DFT results

Ba<sub>3</sub>Bi<sub>2</sub>F [Cmcm]; r2SCAN+rVV10; universal anisotropy index A^U: 0.36
CrRh<sub>5</sub>Pt<sub>2</sub> [I4/mmm]; r²SCAN; principal component of the electric field gradient at the platinum site: 3.69 ×10²¹ V/m²; Pt-site field-gradient asymmetry parameter: 0.00